Crystal, Symmetry, Method, Calculated electronic band gap [eV]
In2 Mg2 S4 Se1, P3̄m1, HSE06, 1.23